According to SevenNet-l3i5 (machine-learned potential), SmB₅C [P4mm] ((001) plane strained biaxially by +1%) has an E(ε) − E(0) of 2.120 meV atom⁻¹ and a mean biaxial stress (tension positive) of 3.443 GPa.
According to PBEsol, ordered YSc₀.₅Al₀.₅N₂ [C2/m] (+2% uniaxial strain parallel to [010]) has an E(ε) − E(0) of 4.080 meV atom⁻¹ and an axial stress under uniaxial loading (tensile positive) of 5.372 GPa.
According to r2SCAN, In₆GaBi [P4/mmm] ((100) plane strained biaxially by +1.5%) (remark: doubtful) has an E(ε) − E(0) of 1.613 meV atom⁻¹.
At the MACE-MPA-0 (machine-learned potential) level, BiSbO₂Se [Cmmm] ((001) plane strained biaxially by -0.75%) shows an E(ε) − E(0) of 1.016 meV atom⁻¹ and a mean biaxial stress (tension positive) of -1.204 GPa.
According to PBEsol, Pd₂Pb [P6₃/mmc] (under biaxial strain of +2% in the (0001) plane, other dimensions fixed) has an E(ε) − E(0) of 14.13 meV atom⁻¹ and a mean biaxial stress (tension positive) of 6.039 GPa.
According to PBEsol, LiSn2Cl5 [P1] (+1% biaxial strain in the (001) plane) has an E(ε) − E(0) of 0.012 meV atom⁻¹ and a mean biaxial stress (tension positive) of 0.117 GPa.
According to EAM (force field), FeCo3Ni3 [P63/m] (-1.2% biaxial strain in the (0001) plane) has an E(ε) − E(0) of 3.714 meV atom⁻¹ and a mean biaxial stress (tension positive) of -4.670 GPa.
At the PBEsol level, AgIn₃As₂Te₂ [P4̄m2] (strained +1.5% in shear between [001] and [100]) shows an E(ε) − E(0) of 0.514 meV atom⁻¹ and a τ of 0.367 GPa.
At the PET-OMat-S (machine-learned potential) level, Pt₂Al [Pnma] (under biaxial strain of +1.5% in the (100) plane, other dimensions fixed) shows an E(ε) − E(0) of 9.174 meV atom⁻¹ and a mean biaxial stress (tension positive) of 6.305 GPa.
According to PBEsol, TiCr2 [Fd-3m] (+2.4% uniaxial strain along [111], other dimensions held) has an E(ε) − E(0) of 7.115 meV atom⁻¹ and an axial stress under uniaxial loading (tensile positive) of 7.479 GPa.
According to MACE-MPA-0 (machine-learned potential), LaSc2Si4 [Immm] (-1.5% biaxial strain in the (001) plane, other dimensions held) has an E(ε) − E(0) of 6.135 meV atom⁻¹ and a mean biaxial stress (tension positive) of -3.475 GPa.
At the PBEsol level, karelianite (divanadium trioxide) ((112̄0) plane strained biaxially by +1%) (remark: doubtful) shows an E(ε) − E(0) of 2.282 meV atom⁻¹ and a mean biaxial stress (tension positive) of 4.130 GPa.
According to r2SCAN, Zn₃SnHg₂S₆ [P1] (-3.6% strain along [100], no Poisson relaxation) has an E(ε) − E(0) of 9.161 meV atom⁻¹ and an axial stress under uniaxial loading (tensile positive) of -3.523 GPa.
At the PET-MAD-S 1.6 (machine-learned potential) level, Mn₅Si₃ [P6₃/mcm] ((0001) plane strained biaxially by +1%) shows an E(ε) − E(0) of 3.515 meV atom⁻¹ and a mean biaxial stress (tension positive) of 5.146 GPa.
At the MACE-MPA-0 (machine-learned potential) level, In₂AlAsSb₂ [F222] (+3% uniaxial strain parallel to [001]) shows an E(ε) − E(0) of 4.248 meV atom⁻¹ and an axial stress under uniaxial loading (tensile positive) of 1.755 GPa.
According to r2SCAN+D3(BJ), C₆Cl₄O₂ [P2₁/c] ((001) plane strained biaxially by +1.5%) has an E(ε) − E(0) of 0.318 meV atom⁻¹ and a mean biaxial stress (tension positive) of 0.198 GPa.
At the PET-OMAD-S (machine-learned potential) level, ordered Mg₂Sn₀.₅Si₀.₅O₄ [P3m1] (+1% uniaxial strain parallel to [11̄00]) shows an E(ε) − E(0) of 0.217 meV atom⁻¹ and an axial stress under uniaxial loading (tensile positive) of 0.546 GPa.
According to BLYP, AgCd₂GaSe₄ [Cm] (under biaxial strain of +2% in the (010) plane, other dimensions fixed) has an E(ε) − E(0) of 6.088 meV atom⁻¹ and a mean biaxial stress (tension positive) of 1.555 GPa.
According to SevenNet-l3i5 (machine-learned potential), Ta₈Nb₃ [C2/m] ((001) plane strained biaxially by -2%) has an E(ε) − E(0) of 4.964 meV atom⁻¹ and a mean biaxial stress (tension positive) of -2.311 GPa.
According to PET-OMat-S (machine-learned potential), Lu₂ZnNi₂ [Immm] (-3% uniaxial strain parallel to [100]) has an E(ε) − E(0) of 4.024 meV atom⁻¹ and an axial stress under uniaxial loading (tensile positive) of -2.205 GPa.
According to EAM (force field), AgCu₈ [P3̄1m] (+1% strain along [11̄00], no Poisson relaxation) has an E(ε) − E(0) of 0.837 meV atom⁻¹ and an axial stress under uniaxial loading (tensile positive) of 2.112 GPa.
At the r2SCAN level, 3R-InAgO₂ (strained +3.38% in shear between [11̄00] and [112̄0]) shows an E(ε) − E(0) of 2.895 meV atom⁻¹ and a τ of 1.790 GPa.
According to r2SCAN, ordered Mg₀.₂Cd₀.₄Hg₀.₄Te [I4̄m2] (+2% strain along [001], no Poisson relaxation) has an E(ε) − E(0) of 1.953 meV atom⁻¹ and an axial stress under uniaxial loading (tensile positive) of 0.968 GPa.
At the PBEsol level, Y₂C₃N₆ [C2/m] (+2% uniaxial strain parallel to [010]) shows an E(ε) − E(0) of 1.491 meV atom⁻¹ and an axial stress under uniaxial loading (tensile positive) of 2.046 GPa.